## monoclinic HfO2, In(Hf)-Si(Hf) pair, charge 0, spin 1/2, about C1 symmetry, nucleus: O with 1 Si at 1.73 Å and 1 Hf at 2.22 Å, with the most spin
r2SCAN on HSE06 geometries results
remark: a lower, rearranged state exists; in a test radical the isotropic part was over 25% off the all-electron value
isotropic ¹⁷O hyperfine coupling a: -91.7 MHz
axial ¹⁷O hyperfine coupling b (A∥ = a + 2b): -79.8 MHz